Simulation summary

Formula, Symmetry, Method, Remark, K_0 [GPa]
SrCu2SiS4, I-42m, DFT-PBEsol, -, 66
Be4FeSi, F-43m, DFT (LDA), -, 194
PdIr2Si2, C2/m, SevenNet-l3i5 (machine-learned potential), -, 147
As5P, Aem2, PET-MAD-S 1.6+D3(BJ) (machine-learned potential), doubtful: it relaxed to a cell whose proportions differ from the given one's by over 8%, 26